formula; case; functional; remark; initial-state Zn 1s core-level shift (CLS) from the mean Zn binding energy in the defect-free film [eV]; Zn 1s binding energy shift in the initial-state approximation, relative to the same atom without the defect [eV]
amorphous InGaZnO4; "Zn atom (bonded to 5 O; to 6 O without the defect; 3.80 Å from the defect) at interstitial H (charge +1; as a hydroxyl; nearest metals Zn at 2.5 Å, In at 2.6 Å, Ga at 3.0 Å, In at 3.0 Å and In at 3.2 Å)"; r²SCAN; "not checked against measurements; a learned potential made the glass; includes a lasting rearrangement of the glass; without the cell's charged background, about 0.2 eV higher per unit of positive charge; with the core hole its sign may differ"; -0.28; 0.20